Compound, Symmetry, System, Method, Calculated E_g [eV], measured
Ag4Al7, No. 12, "(0 0 1) surface plane, t_film = 13.1 Å", HSE06, 0.00, -
LaCoNiP2, -, "(100) film, ~8 Å thick, outermost La replaced by Sc", r2SCAN, 0.00, -
VNiGe, No. 11, "(0 0 1) surface plane, t_film = 13.4 Å", N12, 0.00, -
Nb3Cr, No. 225, "(1 1 0) surface plane, t_film = 9.0 Å", HSE06, 0.00, -
Ga3AlAs4, No. 156, "(11-20) surface plane, t_film = 6.0 Å", PBEsol, 0.82, "Ga0.75Al0.25As (alloy, F-43m): band gap 1.81 eV (film, 300 K, direct, reflectivity)"
FePt4Pd, -, "(101) film, ~11 Å thick, outermost Pt replaced by Co", HSE12s, 0.00, -
Zr2AgAl2, No. 127, "(1 0 0) surface plane, t_film = 13.2 Å", HSE06, 0.00, -
Ti5Se4, I4/m, "(101) surface, 9.7 Å film", LDA, 0.00, -